DFT results

| crystal | method | proportion of lattice thermal conductivity due to interband phonon tunnelling at 300 K (Boltzmann transport, HSE06) [%] | max-to-min anisotropy ratio of the phonon thermal conductivity at 300 K from HSE06 BTE calculations | HSE06 Boltzmann-transport lattice thermal conductivity κ_l along the poorest-conducting direction at 300 K [W m⁻¹ K⁻¹] | avg. phonon linewidth/frequency (300 K, BTE, HSE06) [%] | direction-averaged lattice thermal conductivity κ_lat at 300 K from the HSE06 phonon BTE [W m⁻¹ K⁻¹] | orientation-averaged phonon thermal conductivity at 300 K for a crystallite size of 20 nm, calculated with the HSE06 hybrid functional [W m⁻¹ K⁻¹] | lab value |
|---|---|---|---|---|---|---|---|---|
| gahnite (zinc aluminate) | Boltzmann equation in the hybrid HSE06 | 3.33 | 1.00 | 29.47 | 0.82 | 29.47 | 8.26 | thermal conductivity 27.3 W/(m K) (ceramic, 97.0% dense, xenon flash) |